Calculated properties

Compound	Symmetry	Method	Result
FeRuO4	I41md	r2SCAN+U	mean net atomic charge of Fe from Bader analysis 1.97 e; mean net atomic charge of Ru from Bader analysis 2.17 e; mean net atomic charge of O from Bader analysis -1.03 e
YTi2Ir3	P4/mmm	DFT (r2SCAN)	mean net atomic charge of Y from Bader analysis 1.59 e; mean net atomic charge of Ti from Bader analysis 1.60 e; mean net atomic charge of Ir from Bader analysis -1.60 e